{"formula": "Fe₂AlGe", "sg": "P4/mmm", "xc": "r2SCAN meta-GGA", "energy of formation [eV/atom]": 0.02}
{"formula": "RbAgBrCl₂", "sg": "P4/mmm", "xc": "r2SCAN+rVV10", "energy of formation [eV/atom]": -1.25}
{"formula": "Tl₃Mg₂PaS₆", "sg": "C2/m", "xc": "r2SCAN meta-GGA", "energy of formation [eV/atom]": -1.28}
{"formula": "Cs₂CdGe", "sg": "Cmcm", "xc": "r2SCAN meta-GGA", "energy of formation [eV/atom]": -0.21}
{"formula": "Ca₂ZnSn", "sg": "P2₁/m", "xc": "r2SCAN meta-GGA", "energy of formation [eV/atom]": -0.57}
{"formula": "FrAuO₂", "sg": "Cmcm", "xc": "r2SCAN+rVV10", "energy of formation [eV/atom]": -0.87}
{"formula": "La₂PdPtSn₄", "sg": "Pm", "xc": "r2SCAN meta-GGA", "energy of formation [eV/atom]": -0.90}
{"formula": "Au₅AlSn₄", "sg": "P1̄", "xc": "r2SCAN meta-GGA", "energy of formation [eV/atom]": -0.11}
{"formula": "Li₃TlTh₂Te₆", "sg": "C2/m", "xc": "r2SCAN+rVV10", "energy of formation [eV/atom]": -1.15}
{"formula": "Tl₃ErBi₂S₆", "sg": "C2/m", "xc": "r2SCAN+rVV10", "energy of formation [eV/atom]": -0.92}
{"formula": "WRu3", "sg": "Pmmn", "xc": "r2SCAN meta-GGA", "energy of formation [eV/atom]": -0.04}
{"formula": "Ti₄CoPd", "sg": "P4/mmm", "xc": "r2SCAN meta-GGA", "energy of formation [eV/atom]": -0.35}
{"formula": "PtUSe4", "sg": "P2/m", "xc": "r2SCAN+rVV10", "energy of formation [eV/atom]": -0.87}
{"formula": "ScPtSi", "sg": "P-6m2", "xc": "r2SCAN meta-GGA", "energy of formation [eV/atom]": -1.20}
{"formula": "SmCuSb₂", "sg": "P4/nmm", "xc": "r2SCAN meta-GGA", "energy of formation [eV/atom]": -0.76}
{"formula": "FeInNpO₆", "sg": "P4₂nm", "xc": "r2SCAN+U", "energy of formation [eV/atom]": -2.26}
{"formula": "C₆H₁₄ClNO₃Zn", "sg": "P1̄", "xc": "r2SCAN+rVV10", "energy of formation [eV/atom]": -0.46}
{"formula": "RbV₃Sb₅", "sg": "P6/mmm", "xc": "r2SCAN+rVV10", "energy of formation [eV/atom]": -0.32}
{"formula": "Li₆CrCl₈", "sg": "I4/mmm", "xc": "r2SCAN+U", "energy of formation [eV/atom]": -1.91}
{"formula": "Zr₄AgZn₃", "sg": "P4/mmm", "xc": "r2SCAN meta-GGA", "energy of formation [eV/atom]": -0.21}
{"formula": "Ni₈Ga₂P", "sg": "Immm", "xc": "r2SCAN meta-GGA", "energy of formation [eV/atom]": -0.31}
{"formula": "Y₃Rh₄Zn", "sg": "R3̄m", "xc": "r2SCAN meta-GGA", "energy of formation [eV/atom]": -0.76}
{"formula": "Cs₂AlF₆", "sg": "Fm3̄m", "xc": "r2SCAN meta-GGA", "energy of formation [eV/atom]": -3.08}
{"formula": "ErAuAl", "sg": "Pnma", "xc": "r2SCAN meta-GGA", "energy of formation [eV/atom]": -0.89}